According to PET-OMAD-S (machine-learned potential), a Sn dopant on a Sb site (Sn_Sb) (next to 1 Al, 2 Ga and 1 In) in indium gallium aluminum antimonide InGa4AlSb6 (P2) (1 out of 24) has an energy of substitution of 0.7 eV.

According to DFT (r2SCAN), P substituting for O (site 1 of 3) in Ba2Hf3O8 (C2/m) (1 in 16) has an energy of substitution of 6.5 eV.

At the AM05 level, a Rh dopant on a Si site (Rh_Si) in B20 CoSi (1 out of 16) (remark: doubtful: it includes the strain energy of another functional's geometry) shows an energy of substitution of 2.8 eV.

According to DFT (PBEsol), a Ga dopant on a B site (Ga_B) in a sheet of AgBSe2 (1 out of 8) has an energy of substitution of -0.8 eV.

At the DFT (PBEsol) level, a Te dopant on a Sb site (Te_Sb) (next to 3 Al and 1 Ga) in gallium aluminum antimonide GaAl3Sb4 (Pmm2) (1 out of 16) shows an energy of substitution of 0.5 eV.

According to DFT (PBEsol), an Ir dopant on a Cu site (Ir_Cu) in 3R-CuInO2 (1 out of 13) has an energy of substitution of 2.9 eV.

At the r2SCAN+SOC level, a Nb dopant on a W site (Nb_W) (site 1 of 2) in tungsten molybdenum carbide W4MoC5 (P-6m2) (1 out of 16) (remark: doubtful: it includes the strain energy of another functional's geometry) shows an energy of substitution of -0.1 eV.

According to DFT (PBEsol), In substituting for Bi in Bi2O2Se (I4/mmm) (1 in 10) has an energy of substitution of 0.0 eV.

At the rev-vdW-DF2 level, a Ta dopant on a Ru site (Ta_Ru) in Ru2Al3 intermetallic (I4/mmm) (1 out of 10) (remark: doubtful: it includes the strain energy of another functional's geometry) shows an energy of substitution of 1.7 eV.

According to DFT (r2SCAN), a Cu dopant on a Ni site (Cu_Ni) in IrNi2 intermetallic (I4/mmm) (1 out of 18) has an energy of substitution of 0.2 eV.

At the r2SCAN+SOC level, a Pd dopant on a Pt site (Pd_Pt) in Hf5Co2Pt intermetallic (Fmmm) (1 out of 4) (remark: doubtful: it includes the strain energy of another functional's geometry) shows an energy of substitution of 1.3 eV.

According to rVV10, a S dopant on a Te site (S_Te) (3-fold site) in Sb2SnTe4 (R-3m) (1 out of 16) has an energy of substitution of -0.2 eV.

At the hybrid DFT (HSE06) level, a Cl dopant on an I site (Cl_I) (2-fold site) in cesium calcium iodide Cs2CaI4 (I4/mmm) (1 out of 20) (remark: doubtful: it includes the strain energy of another functional's geometry) shows an energy of substitution of -0.7 eV.

At the WC level, a Si dopant on a P site (Si_P) (site 5 of 5) in Al3As3Ga5P5 (Pm) (1 out of 10) (remark: doubtful: it includes the strain energy of another functional's geometry) shows an energy of substitution of 1.2 eV.

At the DFT (PBEsol) level, a Te dopant on an As site (Te_As) in As2Cs2In2O (C2/m) (1 out of 8) (remark: doubtful: the k-mesh, or the interpolation on it, may be too coarse) shows an energy of substitution of -0.1 eV.

At the DFT (r2SCAN) level, a Pb dopant on an In site (Pb_In) (site 1 of 2) in YZnIn6 intermetallic (P4/mmm) (1 out of 24) shows an energy of substitution of 0.1 eV.